First-principles data

TlCdCrF6 [P312, #149] by DFT-PBEsol → density 5.131 g/cm^3, mean nearest-neighbour distance 2.046 Å, unit-cell parameter a 5.629 Å, cell length c 5.693 Å, average F-site bond length (2 nearest neighbors) 2.081 Å
BeHgSiSe4 [I-4, #82] by DFT (r2SCAN) (remark: doubtful) → harmonic mean of the directional hole effective masses 0.917 m₀
Ta2SiSeTe [P3m1, #156] by rev-vdW-DF2 → C33 66.76 GPa, C44 18.37 GPa, Poisson's ratio ν_H in the Hill approximation 0.250
Mn14FeGa [Amm2, #38] by DFT-PBEsol (remark: doubtful) → ΔE_f -0.01 eV atom⁻¹